{"compound": "RbAgCd2", "space_group": "R3m, no. 160", "method": "DFT-r2SCAN", "line resistivity at 8 nm linewidth and 300 K (square cross-section, r2SCAN with any spin-orbit coupling correction) [μΩ-cm]": 21.8, "electron momentum relaxation time at room temperature (Drude model) [fs]": 10.0, "electrical resistivity due to phonon scattering at 77 K in the Ziman approximation, using r2SCAN with any correction for spin-orbit interaction [μΩ-cm]": 4.23, "plasma energy ħω_p (r2SCAN) [eV]": 5.22, "phonon-limited TCR at room temperature (r2SCAN, including any SOC correction) [% per K]": 0.338, "maximum-to-minimum directional resistivity ratio from r2SCAN with any spin-orbit coupling correction": 9.97}
{"compound": "Sr2CaP2", "space_group": "Cmc21", "method": "phonons at Γ and the response to a field (r²SCAN+rVV10)", "static dielectric constant used in AMSET": 14.4, "effective polar optical phonon energy [meV]": 30}
{"compound": "Sc2CoP", "space_group": "Amm2, no. 38", "method": "DFT-r2SCAN", "current spin polarisation (positive for majority spin) [%]": 0.00, "minimum plasma energy ħω_p over all directions [eV]": 1.64, "maximum plasma frequency over all directions [eV]": 3.16, "electron mean free path–resistivity product λρ_0 [10⁻¹⁶ Ω m²]": 27.3, "resistivity times electron mean free path along the axis where the product is smallest [10⁻¹⁶ Ω m²]": 15.6, "(ρλ)_max (worst axis) [10⁻¹⁶ Ω m²]": 56.0}
{"compound": "ZnGaAsS", "space_group": "R3m, no. 160", "method": "DFT-HSE06", "HSE06 maximum zone-center phonon frequency without the non-analytical term correction [cm⁻¹]": 310, "HSE06 differential Raman cross section per unit volume of the most intense peak between 150 and 450 cm⁻¹ [10⁻⁹ per cm and steradian]": 415.4, "total Raman scattering efficiency in the 150–450 cm⁻¹ range (HSE06, LO modes excluded) [10⁻⁹ per cm and steradian]": 1175.9, "integrated intensity of the strongest Raman peak between 150 and 450 cm⁻¹ relative to the whole spectrum (HSE06) [%]": 34}
{"compound": "YRh3C", "space_group": "Pm-3m, no. 221", "method": "DFT-r2SCAN", "electron-phonon resistivity at 300 K [μΩ-cm]": 25}
{"compound": "Hg2SnGeP4", "space_group": "I-4", "method": "r²SCANh", "volume [Å3/atom]": 24}
{"compound": "Er3Cu4Ge4", "space_group": "Immm, no. 71", "method": "DFT-r2SCAN", "lowest Grüneisen coefficient of Brillouin-zone-centre vibrations with frequencies exceeding 50 cm⁻¹": 1.27, "Grüneisen parameter γ of the highest Γ-point mode": 1.54, "frequency shift per unit pressure of the highest Gamma-point phonon [cm⁻¹ per GPa]": 3.31, "ω_max(Γ) without LO-TO splitting [cm⁻¹]": 240, "pressure coefficient of the highest-frequency Raman mode [cm⁻¹ per GPa]": 3.31, "B (hydrostatic compression) [GPa]": 111}
{"compound": "Mn3Fe3(PO4)4", "space_group": "P21, no. 4", "method": "DFT-r2SCAN", "remark": "the magnetic order is undecided", "largest local moment [μ_B]": 4.10, "magnetic polarization J [T]": 0.04, "energy change from FM to the most stable non-FM ordering [meV per magnetic atom]": -14}